Calculated properties

| compound | symmetry | functional | result |
|---|---|---|---|
| Zr2CN | No. 99 | vdW-DF2 | formation energy -1.4 eV/atom |
| RbIBr | C2/m | GGA-PBEsol | volume 44 Å³/atom |